Calculated properties

| crystal | space group | method | K0 [GPa] |
|---|---|---|---|
| Zn3SeTe2 | P3m1, trigonal | Stillinger-Weber (force field) | 67 |